Relaxed structures from a DFT study of these cases:
- a regular Si-Si bond with added 2 Cl near the interface of nitrided SiO2 on Si(001)
- a regular Si-Si bond near the interface of nitrided SiO2 on Si(001)

They can include metastable forms and reference structures, such as a clean host or a free molecule. Learned potentials proposed many of the starting structures, and made any amorphous part.

A periodic cell (Cl2H5N9O79Si169, charge -2), relaxed in r2SCAN:
264
Lattice="12.1738 0 0 0 12.1738 0 0.1774 0.0424 29.7856" pbc="T T T"
O 0.757 5.776 0.118
O 4.854 9.856 0.148
O 7.212 2.61 0.261
Si 1.611 0.288 0.377
Si 10.703 11.716 0.353
Si 4.039 5.391 0.542
Si 8.763 3.052 0.557
O 1.293 3.399 0.601
Si 10.777 7.88 0.583
Si 6.354 10.353 0.619
Si 5.792 1.919 0.662
Si 8.499 7.008 0.717
Si 3.419 9.278 0.728
Si 0.072 6.345 1.552
Si 9.788 1.267 1.727
Si 1.412 2.218 1.735
Si 10.948 9.87 1.801
Si 4.864 3.674 1.889
Si 8.622 4.978 1.866
Si 3.766 7.295 1.871
Si 7.35 8.645 1.902
Si 6.114 0.043 1.989
Si 2.418 10.939 1.964
Si 11.643 1.868 3.077
Si 10.561 5.473 3.077
Si 1.836 6.773 3.105
Si 8.029 0.635 3.207
Si 3.077 2.997 3.226
Si 6.747 4.347 3.179
Si 5.559 7.938 3.239
Si 9.17 9.293 3.234
Si 0.59 10.32 3.238
Si 4.243 11.66 3.282
Si 9.858 7.347 4.438
Si 0.028 0.058 4.503
Si 7.384 2.501 4.511
Si 11.051 3.679 4.502
Si 2.439 4.91 4.462
Si 6.156 6.13 4.593
Si 1.253 8.525 4.571
Si 4.9 9.786 4.558
Si 8.578 11.046 4.646
Si 3.698 1.275 4.661
Si 1.827 0.669 5.92
Si 5.571 1.899 5.918
Si 9.206 3.123 5.87
Si 0.663 4.316 5.883
Si 4.274 5.526 5.859
Si 8.026 6.76 5.865
Si 11.6 7.952 5.905
Si 3.082 9.171 5.913
Si 6.721 10.418 5.929
Si 10.422 11.654 5.945
Si 4.919 3.73 7.237
Si 8.6 4.943 7.24
Si 7.37 8.572 7.236
Si 2.459 11.012 7.248
Si 6.139 0.073 7.278
Si 9.797 1.318 7.264
Si 1.264 2.518 7.266
Si 0.049 6.135 7.252
Si 3.696 7.34 7.25
Si 11.018 9.795 7.261
Si 7.975 0.694 8.617
Si 11.612 1.937 8.629
Si 3.101 3.14 8.607
Si 6.746 4.348 8.584
Si 10.41 5.558 8.618
Si 1.873 6.75 8.621
Si 5.537 7.962 8.589
Si 9.181 9.201 8.611
Si 0.664 10.407 8.628
Si 4.278 11.653 8.596
Si 0.064 0.094 9.95
Si 4.884 9.805 9.918
Si 3.693 1.319 9.956
Si 7.37 2.534 9.961
Si 11.028 3.764 9.997
Si 2.511 4.954 10.007
Si 6.135 6.149 9.977
Si 9.781 7.375 9.985
Si 1.268 8.578 9.981
Si 8.579 11.035 9.967
Si 1.872 0.734 11.316
Si 5.53 1.922 11.292
Si 9.188 3.179 11.324
Si 7.95 6.735 11.34
Si 11.604 8.014 11.333
Si 3.101 9.179 11.329
Si 6.698 10.433 11.256
Si 10.42 11.676 11.303
Si 0.684 4.354 11.364
Si 4.332 5.587 11.389
Si 6.126 0.085 12.62
Si 9.859 1.366 12.628
Si 7.22 8.576 12.58
Si 2.489 11.05 12.6
Si 1.286 2.533 12.745
Si 4.997 3.737 12.688
Si 12.237 6.201 12.689
Si 10.989 9.86 12.676
Si 8.592 4.952 12.768
Si 3.705 7.411 12.796
Si 9.005 9.27 13.845
Si 8.002 0.759 13.879
Si 3.192 3.122 14.032
Si 0.69 10.522 13.994
Si 4.302 11.598 13.977
Si 11.598 1.982 14.118
Si 10.451 5.623 14.085
Si 1.821 6.817 14.122
Si 6.789 4.282 14.154
Si 5.563 7.989 14.173
Si 9.691 7.537 15.213
Si 8.432 11.103 15.2
Si 3.797 1.246 15.334
Si 12.187 0.104 15.429
Si 2.54 4.934 15.381
Si 1.23 8.736 15.434
Si 7.482 2.402 15.454
Si 11.108 3.865 15.527
Si 6.179 6.08 15.533
Si 4.944 9.904 15.505
Si 11.215 8.944 16.253
Si 10.381 11.116 16.446
Si 1.893 0.879 16.646
Si 5.774 1.282 16.628
Si 7.988 7.004 16.713
Si 6.583 11.205 16.67
Si 9.365 2.979 16.807
Si 0.996 3.896 16.784
Si 4.163 5.87 16.781
Si 3.185 8.948 16.788
O 3.673 7.409 17.046
O 7.222 8.463 17.058
O 1.53 2.392 17.154
Cl 11.318 6.475 17.567
H 10.986 8.846 17.724
Cl 10.814 1.782 17.858
H 5.542 1.799 18.004
O 2.277 12.131 17.958
O 8.67 3.555 18.213
O 1.048 4.623 18.24
N 9.939 11.04 18.172
O 4.127 5.213 18.295
N 7.149 10.777 18.329
N 3.026 9.515 18.449
O 0.433 10.359 18.43
Si 7.023 9.071 18.551
Si 1.946 10.798 18.811
Si 8.495 11.623 18.977
O 8.218 1.083 19.13
Si 8.365 6.609 19.059
O 5.556 8.691 19.082
Si 11.169 10.317 19.176
Si 8.276 2.67 19.534
O 7.069 5.741 19.482
Si 11.141 7.133 19.546
O 8.084 8.208 19.465
Si 4.047 8.739 19.622
Si 0.883 5.022 19.78
Si 3.766 5.6 19.836
N 9.8 6.069 19.931
O 6.807 3.182 20.047
O 3.636 7.211 20.006
O 0.391 6.569 20.075
N 10.957 8.778 20.095
O 11.283 11.475 20.347
O 11.817 4.163 20.394
O 2.381 4.927 20.381
O 1.971 11.086 20.404
O 8.695 11.147 20.529
Si 6.512 4.696 20.573
N 9.33 3.156 20.848
Si 10.29 4.63 20.816
O 4.936 4.953 20.752
O 4.036 9.646 20.979
Si 10.033 11.547 21.366
Si 2.901 10.602 21.628
Si 10.711 8.883 21.837
O 7.363 5.016 21.924
O 9.837 0.758 22.09
Si 9.313 2.251 22.344
O 9.444 8.023 22.339
O 3.443 11.961 22.312
O 10.444 5.182 22.353
O 10.365 10.369 22.397
O 12.035 8.429 22.65
O 2.138 9.72 22.735
O 5.821 0.463 23.109
O 7.86 2.133 23.084
O 10.407 2.839 23.375
Si 7.058 5.601 23.395
O 5.467 5.427 23.486
Si 4.278 0.307 23.576
O 0.439 4.318 23.613
Si 11.001 4.321 23.603
O 7.379 7.176 23.599
Si 0.959 9.107 23.628
Si 8.729 8.061 23.802
Si 6.968 1.153 24.028
O 2.912 5.195 24
O 3.847 1.767 24.168
O 8.427 9.56 24.358
O 7.84 4.73 24.515
Si 4.381 5.388 24.648
O 1.485 7.935 24.609
O 0.372 10.286 24.55
O 7.867 12.142 24.604
Si 1.586 4.593 24.707
O 4.104 11.379 24.75
H 9.598 7.379 24.752
O 10.421 4.871 25.002
O 10.282 11.43 25.07
Si 8.742 10.929 25.182
O 6.173 1.908 25.263
Si 4.622 2.432 25.463
O 4.666 4.055 25.527
O 4.53 6.766 25.48
O 1.896 3.266 25.56
Si 8.971 4.567 25.67
Si 11.662 10.917 25.733
O 1.088 5.637 25.808
Si 0.922 7.21 25.945
O 5.351 9.374 25.868
Si 4.34 10.628 26.147
O 11.526 7.444 26.193
O 8.973 3.07 26.274
Si 5.274 7.845 26.443
O 0.353 12.052 26.481
O 2.968 9.963 26.714
O 8.399 10.707 26.738
O 6.758 7.349 26.76
N 3.764 2.017 26.913
O 8.7 5.608 26.853
O 11.261 9.869 26.886
Si 2.289 2.917 27.095
O 1.725 7.715 27.237
O 9.237 8.151 27.226
O 4.845 11.72 27.246
Si 10.83 8.385 27.307
O 10.782 1.457 27.455
Si 8.152 6.984 27.477
Si 9.373 2.218 27.605
O 1.134 2.021 27.735
O 4.316 7.933 27.749
Si 2.877 8.7 27.741
Si 12.234 0.832 27.768
N 8.222 0.996 27.88
H 7.255 1.295 27.863
O 2.344 4.248 28.037
Si 4.208 0.818 28.059
Si 8.452 11.503 28.15
O 9.544 3.287 28.825
O 11.371 8.082 28.777
O 9.877 11.298 28.909
O 2.937 0.389 28.96
O 5.352 1.457 29.004
O 7.923 6.801 29.047
O 7.293 10.803 29.024
H 5.109 5.627 29.153
O 2.564 9.158 29.238
N 0.209 0.1 29.34
Si 2.098 4.707 29.601

A periodic cell (Cl2H5N9O79Si169, charge +2), relaxed in HSE06:
264
Lattice="12.1738 0 0 0 12.1738 0 0.1774 0.0424 29.7856" pbc="T T T"
O 0.737 5.767 0.146
O 4.866 9.842 0.208
O 7.21 2.604 0.333
Si 1.607 0.291 0.386
Si 10.699 11.721 0.359
Si 8.76 3.047 0.584
Si 4.024 5.389 0.563
Si 10.763 7.885 0.619
Si 6.362 10.357 0.64
Si 5.781 1.915 0.674
O 1.277 3.421 0.673
Si 8.489 7.013 0.765
Si 3.42 9.279 0.752
Si 0.073 6.345 1.563
Si 9.788 1.26 1.748
Si 1.407 2.211 1.759
Si 10.944 9.88 1.825
Si 4.853 3.67 1.897
Si 8.612 4.97 1.893
Si 3.761 7.29 1.889
Si 7.35 8.652 1.939
Si 6.104 0.042 2.009
Si 2.415 10.941 1.978
Si 11.638 1.849 3.099
Si 10.564 5.448 3.083
Si 1.838 6.766 3.118
Si 8.025 0.621 3.215
Si 3.081 2.979 3.242
Si 6.734 4.331 3.186
Si 5.556 7.92 3.253
Si 9.17 9.297 3.257
Si 0.594 10.309 3.251
Si 4.237 11.651 3.294
Si 9.863 7.332 4.429
Si 0.032 0.039 4.515
Si 7.38 2.486 4.511
Si 11.061 3.659 4.509
Si 2.434 4.896 4.463
Si 6.152 6.107 4.591
Si 1.252 8.513 4.576
Si 4.896 9.771 4.554
Si 3.702 1.259 4.669
Si 8.575 11.043 4.654
Si 8.036 6.728 5.841
Si 1.834 0.643 5.92
Si 5.576 1.874 5.913
Si 9.206 3.097 5.858
Si 0.672 4.292 5.884
Si 4.27 5.499 5.854
Si 11.602 7.928 5.899
Si 3.085 9.148 5.901
Si 6.717 10.393 5.917
Si 10.425 11.636 5.935
Si 9.808 1.295 7.249
Si 4.916 3.697 7.232
Si 8.602 4.916 7.23
Si 0.049 6.109 7.242
Si 3.695 7.316 7.237
Si 7.381 8.543 7.207
Si 11.014 9.774 7.24
Si 2.471 10.982 7.233
Si 6.138 0.045 7.268
Si 1.279 2.492 7.258
Si 7.983 0.657 8.583
Si 11.627 1.913 8.598
Si 3.112 3.081 8.613
Si 6.744 4.315 8.568
Si 10.41 5.523 8.603
Si 1.876 6.714 8.598
Si 5.548 7.93 8.557
Si 9.181 9.17 8.582
Si 0.664 10.378 8.583
Si 4.29 11.609 8.583
Si 0.086 0.067 9.894
Si 7.366 2.484 9.917
Si 6.122 6.121 9.942
Si 9.779 7.348 9.946
Si 1.254 8.55 9.924
Si 4.918 9.768 9.893
Si 8.584 11.002 9.924
Si 3.708 1.247 9.961
Si 11.034 3.724 9.968
Si 2.51 4.908 9.978
Si 3.09 9.148 11.243
Si 6.731 10.403 11.246
Si 10.443 11.639 11.215
Si 1.873 0.647 11.308
Si 5.561 1.844 11.278
Si 9.185 3.119 11.268
Si 0.688 4.306 11.335
Si 7.943 6.71 11.284
Si 11.607 7.966 11.287
Si 4.32 5.551 11.356
Si 9.851 1.288 12.552
Si 4.985 3.672 12.62
Si 12.238 6.156 12.649
Si 7.273 8.548 12.563
Si 11.033 9.85 12.581
Si 2.508 10.957 12.599
Si 6.169 0.027 12.656
Si 1.312 2.47 12.694
Si 8.575 4.906 12.666
Si 3.626 7.399 12.704
Si 9.121 9.253 13.779
Si 8.075 0.694 13.914
Si 11.587 1.897 14.001
Si 3.199 3.082 13.987
Si 6.778 4.242 14.036
Si 10.42 5.535 13.977
Si 5.459 8.065 14.012
Si 0.706 10.322 13.977
Si 4.296 11.583 13.975
Si 1.795 6.772 14.108
Si 9.804 7.487 15.117
Si 0.252 0.055 15.226
Si 5.966 6.096 15.226
Si 8.456 10.978 15.23
Si 3.808 1.246 15.326
Si 2.518 4.874 15.324
Si 7.445 2.395 15.398
Si 11.051 3.76 15.391
Si 1.106 8.578 15.549
Si 4.885 9.891 15.497
Si 7.728 7.234 16.069
H 11.409 11.396 16.177
Si 5.782 1.27 16.604
Si 0.885 3.867 16.634
Si 1.929 0.908 16.674
Si 9.359 2.852 16.715
Si 4.137 5.861 16.692
Si 10.165 10.454 16.735
Si 6.566 11.188 16.661
Si 11.213 8.289 16.825
Si 3.123 8.911 16.786
O 3.65 7.382 16.993
O 7.228 8.467 17
O 1.414 2.392 17.142
Cl 10.637 1.339 17.344
Cl 8.564 5.851 17.497
O 0.647 4.785 17.945
H 5.584 1.784 17.985
O 2.257 12.119 17.953
O 8.929 3.364 18.216
O 4.314 5.218 18.183
N 7.152 10.783 18.325
N 3.003 9.492 18.436
N 9.876 10.885 18.356
Si 7.006 9.084 18.494
O 0.387 10.413 18.48
Si 1.942 10.789 18.833
O 5.564 8.687 19.03
Si 8.456 11.601 19.119
O 8.283 1.066 19.239
Si 11.192 7.477 19.309
O 8.161 8.281 19.349
Si 11.211 10.46 19.378
Si 0.837 5.186 19.489
Si 8.434 6.709 19.498
Si 8.396 2.671 19.583
O 0.452 6.77 19.572
Si 4.052 8.723 19.608
Si 3.825 5.576 19.702
O 6.92 3.277 19.947
O 7.113 5.947 19.887
N 9.992 6.25 19.931
O 3.709 7.174 19.932
O 2.351 4.955 19.976
N 11.028 8.943 20.213
O 11.905 4.361 20.333
O 1.983 11.06 20.416
O 11.235 11.699 20.414
Si 6.504 4.66 20.694
O 4.908 4.862 20.675
O 8.667 11.156 20.668
Si 10.411 4.741 20.843
N 9.41 3.261 20.877
O 4.026 9.606 20.962
Si 10.007 11.64 21.484
Si 2.908 10.566 21.657
Si 10.735 8.957 21.934
O 9.789 0.863 22.149
O 7.276 4.829 22.095
O 9.404 8.142 22.321
O 3.473 11.913 22.324
Si 9.286 2.359 22.408
O 10.498 5.264 22.371
O 10.448 10.464 22.465
O 12.013 8.426 22.748
O 2.125 9.677 22.736
O 5.826 0.467 23.122
O 7.815 2.2 23.086
O 10.355 2.943 23.444
O 5.399 5.543 23.52
Si 6.996 5.601 23.496
O 7.404 7.165 23.543
Si 4.288 0.283 23.6
O 0.401 4.363 23.696
Si 10.974 4.411 23.671
Si 0.972 9.103 23.697
Si 8.697 8.116 23.801
Si 6.958 1.181 24.039
O 2.866 5.228 24.049
O 3.833 1.733 24.187
O 8.371 9.607 24.355
O 0.402 10.3 24.597
O 7.909 12.204 24.598
O 7.74 4.779 24.662
Si 4.333 5.413 24.697
H 9.6 7.457 24.734
O 1.488 7.933 24.673
Si 1.562 4.614 24.779
O 4.125 11.35 24.764
O 10.335 4.985 25.023
O 10.281 11.401 25.095
Si 8.726 10.961 25.197
O 6.155 1.912 25.273
Si 4.602 2.426 25.468
O 4.647 4.046 25.502
O 1.885 3.275 25.6
O 4.489 6.752 25.581
Si 8.932 4.61 25.753
Si 11.662 10.914 25.77
O 1.079 5.645 25.895
O 5.335 9.359 25.919
Si 0.911 7.218 26.012
O 11.512 7.45 26.236
Si 4.333 10.62 26.176
O 8.997 3.103 26.317
Si 5.247 7.842 26.513
O 0.336 12.058 26.516
O 2.959 9.97 26.748
O 8.369 10.748 26.749
O 6.734 7.343 26.815
N 3.763 2.025 26.932
O 11.261 9.87 26.924
O 8.69 5.619 26.963
Si 2.287 2.913 27.126
O 9.214 8.17 27.245
O 1.699 7.741 27.302
Si 10.807 8.393 27.337
O 4.827 11.724 27.268
O 10.785 1.477 27.503
Si 8.132 7.011 27.532
Si 9.38 2.237 27.639
Si 12.23 0.84 27.794
O 1.141 2.013 27.776
O 4.295 7.951 27.819
Si 2.861 8.72 27.782
N 8.224 1.022 27.916
H 7.259 1.318 27.859
Si 4.205 0.825 28.074
O 2.343 4.229 28.086
Si 8.444 11.526 28.167
O 11.319 8.083 28.819
O 9.544 3.295 28.87
O 9.865 11.31 28.933
O 2.946 0.41 29.003
O 5.351 1.46 29.023
O 7.908 6.859 29.105
O 7.303 10.819 29.061
H 5.102 5.634 29.185
O 2.556 9.188 29.28
N 0.206 0.104 29.372
Si 2.082 4.701 29.631

A periodic cell (Cl2H5N9O79Si169, charge +2), relaxed in HSE06:
264
Lattice="12.1738 0 0 0 12.1738 0 0.1774 0.0424 29.7856" pbc="T T T"
O 0.737 5.766 0.141
O 4.866 9.843 0.201
O 7.213 2.605 0.329
Si 1.61 0.29 0.382
Si 10.702 11.718 0.354
Si 8.763 3.045 0.583
Si 4.023 5.388 0.56
Si 10.76 7.887 0.616
Si 6.363 10.355 0.634
Si 5.783 1.915 0.671
O 1.275 3.42 0.67
Si 3.42 9.28 0.745
Si 8.487 7.012 0.763
Si 0.072 6.346 1.558
Si 9.79 1.257 1.745
Si 1.407 2.21 1.756
Si 10.944 9.88 1.825
Si 4.853 3.67 1.896
Si 8.611 4.97 1.891
Si 3.759 7.292 1.885
Si 7.348 8.652 1.937
Si 6.105 0.04 2.004
Si 2.417 10.942 1.976
Si 11.638 1.849 3.097
Si 10.562 5.451 3.081
Si 1.837 6.767 3.116
Si 8.024 0.622 3.214
Si 3.081 2.979 3.241
Si 6.733 4.333 3.186
Si 0.595 10.311 3.249
Si 5.553 7.922 3.252
Si 9.168 9.3 3.256
Si 4.239 11.653 3.293
Si 9.86 7.336 4.429
Si 0.032 0.039 4.515
Si 7.378 2.487 4.511
Si 11.059 3.661 4.505
Si 2.433 4.897 4.462
Si 6.15 6.109 4.592
Si 1.251 8.514 4.575
Si 4.894 9.772 4.556
Si 3.704 1.261 4.671
Si 8.572 11.045 4.656
Si 8.032 6.734 5.842
Si 1.835 0.644 5.92
Si 5.576 1.879 5.92
Si 9.206 3.099 5.858
Si 0.668 4.297 5.881
Si 4.268 5.5 5.857
Si 11.599 7.933 5.898
Si 3.083 9.148 5.904
Si 6.714 10.397 5.92
Si 10.424 11.638 5.935
Si 9.806 1.297 7.249
Si 4.917 3.704 7.242
Si 8.602 4.921 7.229
Si 0.047 6.114 7.242
Si 3.691 7.315 7.242
Si 7.377 8.548 7.213
Si 11.012 9.778 7.242
Si 2.47 10.983 7.238
Si 6.134 0.048 7.274
Si 1.273 2.495 7.252
Si 7.982 0.66 8.586
Si 11.625 1.913 8.598
Si 3.101 3.084 8.61
Si 6.751 4.328 8.576
Si 10.409 5.53 8.604
Si 1.87 6.715 8.604
Si 5.542 7.935 8.564
Si 9.18 9.177 8.587
Si 0.66 10.382 8.589
Si 4.286 11.611 8.592
Si 0.08 0.07 9.903
Si 7.365 2.488 9.918
Si 1.252 8.554 9.929
Si 4.912 9.769 9.908
Si 8.584 11.007 9.933
Si 3.682 1.251 9.96
Si 11.034 3.728 9.962
Si 2.501 4.906 9.983
Si 6.134 6.137 9.955
Si 9.782 7.355 9.951
Si 10.44 11.646 11.23
Si 1.858 0.646 11.33
Si 5.538 1.859 11.255
Si 9.191 3.123 11.264
Si 0.681 4.291 11.345
Si 4.322 5.552 11.345
Si 7.954 6.744 11.308
Si 11.608 7.972 11.295
Si 3.077 9.16 11.259
Si 6.731 10.407 11.254
Si 6.122 0.042 12.624
Si 9.851 1.3 12.566
Si 4.965 3.673 12.615
Si 12.247 6.154 12.644
Si 7.313 8.591 12.616
Si 11.051 9.858 12.597
Si 2.475 10.954 12.634
Si 1.278 2.458 12.727
Si 8.575 4.912 12.655
Si 3.648 7.4 12.691
Si 8.014 0.725 13.853
Si 9.17 9.321 13.852
Si 3.188 3.064 13.991
Si 6.765 4.259 14.015
Si 10.421 5.535 13.964
Si 5.471 8.076 14.015
Si 0.684 10.323 14.037
Si 4.282 11.585 13.975
Si 11.582 1.828 14.063
Si 1.833 6.739 14.083
Si 9.819 7.491 15.114
Si 5.975 6.102 15.222
Si 8.472 11.109 15.248
Si 3.754 1.226 15.338
Si 2.528 4.857 15.333
Si 7.378 2.397 15.366
Si 11.036 3.758 15.386
Si 12.254 12.111 15.408
Si 1.182 8.524 15.521
Si 4.911 9.904 15.493
Si 7.738 7.245 16.06
Si 5.734 1.277 16.611
Si 0.874 3.867 16.639
H 10.896 9.578 16.644
Si 10.342 11.331 16.619
Si 1.862 0.878 16.681
Si 9.266 2.933 16.679
Si 4.154 5.852 16.696
Si 6.58 11.217 16.664
Si 11.346 8.099 16.805
Si 3.166 8.906 16.781
O 3.696 7.38 17.004
O 7.226 8.471 16.99
O 1.375 2.383 17.143
Cl 10.616 1.458 17.429
Cl 8.607 5.886 17.494
O 0.648 4.8 17.948
H 5.565 1.817 17.985
O 2.264 12.132 17.98
O 8.838 3.392 18.196
O 4.33 5.208 18.187
N 7.181 10.789 18.315
N 9.942 11.011 18.272
N 3.028 9.494 18.426
O 0.411 10.387 18.435
Si 7.026 9.093 18.483
Si 1.956 10.781 18.825
O 5.588 8.698 19.035
Si 8.49 11.617 19.08
O 8.273 1.077 19.23
Si 11.216 7.467 19.312
O 8.178 8.286 19.339
Si 11.224 10.481 19.313
Si 0.85 5.181 19.498
Si 8.449 6.716 19.499
Si 8.366 2.681 19.579
O 0.471 6.766 19.611
Si 4.073 8.728 19.602
Si 3.836 5.581 19.701
O 7.135 5.937 19.878
N 10.01 6.253 19.928
O 3.72 7.179 19.921
O 6.895 3.27 19.976
O 2.365 4.949 19.975
N 11.013 8.961 20.156
O 11.912 4.351 20.331
O 1.978 11.028 20.413
O 11.295 11.691 20.39
O 8.734 11.139 20.61
Si 6.508 4.67 20.705
O 4.915 4.885 20.689
Si 10.417 4.741 20.837
N 9.406 3.27 20.853
O 4.041 9.606 20.959
Si 10.055 11.647 21.444
Si 2.914 10.555 21.653
Si 10.739 8.973 21.89
O 9.807 0.87 22.098
O 7.287 4.84 22.101
O 9.407 8.162 22.287
O 3.469 11.908 22.317
Si 9.292 2.357 22.383
O 10.501 5.262 22.365
O 10.47 10.475 22.44
O 12.023 8.434 22.691
O 2.144 9.662 22.739
O 5.827 0.466 23.106
O 7.824 2.189 23.062
O 10.36 2.937 23.422
O 5.409 5.563 23.522
Si 7.007 5.609 23.503
O 7.432 7.168 23.547
Si 4.29 0.279 23.589
O 0.403 4.361 23.692
Si 10.977 4.405 23.664
Si 0.966 9.095 23.674
Si 8.723 8.126 23.779
Si 6.961 1.179 24.021
O 2.87 5.226 24.038
O 3.834 1.729 24.178
O 8.387 9.611 24.341
O 0.393 10.292 24.573
O 7.91 12.203 24.584
O 7.739 4.776 24.667
Si 4.335 5.415 24.691
H 9.651 7.476 24.695
O 1.456 7.917 24.653
Si 1.567 4.612 24.772
O 4.136 11.348 24.757
O 10.335 4.974 25.015
O 10.286 11.413 25.081
Si 8.733 10.965 25.186
O 6.16 1.915 25.253
Si 4.606 2.425 25.457
O 4.651 4.045 25.488
O 1.893 3.272 25.591
O 4.479 6.751 25.582
Si 8.934 4.604 25.754
Si 11.663 10.908 25.753
O 1.087 5.639 25.893
O 5.338 9.355 25.917
Si 0.902 7.212 26.006
O 11.503 7.426 26.244
Si 4.339 10.619 26.17
O 9.001 3.098 26.316
Si 5.244 7.838 26.512
O 0.34 12.044 26.509
O 2.961 9.973 26.738
O 8.376 10.752 26.739
O 6.727 7.33 26.813
N 3.77 2.024 26.924
O 11.255 9.857 26.897
O 8.694 5.616 26.962
Si 2.291 2.909 27.119
O 9.206 8.168 27.236
O 1.694 7.751 27.286
Si 10.8 8.387 27.33
O 4.831 11.723 27.263
O 10.789 1.47 27.495
Si 8.128 7.006 27.529
Si 9.385 2.232 27.638
Si 12.235 0.831 27.785
O 1.146 2.004 27.761
O 4.29 7.952 27.816
Si 2.858 8.724 27.774
N 8.229 1.018 27.918
H 7.264 1.317 27.875
Si 4.21 0.826 28.069
O 2.343 4.223 28.083
Si 8.449 11.522 28.161
O 11.311 8.094 28.816
O 9.552 3.289 28.869
O 9.871 11.303 28.926
O 2.951 0.413 28.999
O 5.356 1.46 29.018
O 7.907 6.858 29.103
O 7.308 10.812 29.054
H 5.1 5.633 29.183
O 2.554 9.192 29.273
N 0.21 0.101 29.365
Si 2.081 4.699 29.627
